DFT results

With HSE06, we obtain for Ca on Zr's site next to Cl on O's site in monoclinic ZrO2 [P21/c] (charge 0, spin 1/2, on the O site with 3 Zr at a mean 2.09 Å, about C1 symmetry, nucleus: O with 2 Zr at 2.13 to 2.22 Å, 1 Ca at 2.31 Å, 1 Cl at 2.43 Å and 1 O at 2.44 Å, with the most spin) (remark: this charge is never the stable one) a N_p↑ − N_p↓ in the atom's PAW sphere of 0.627 electrons.
Calculations on vacancy-mediated migration of Si in Al3Ni2 [#164] (on Al's site, paired with a vacancy of Al) with RPBE on r2SCAN geometries (remark: the same calculation in r2SCAN missed its lab check) yield an activation energy of diffusion at a fixed vacancy concentration of 0.90 eV.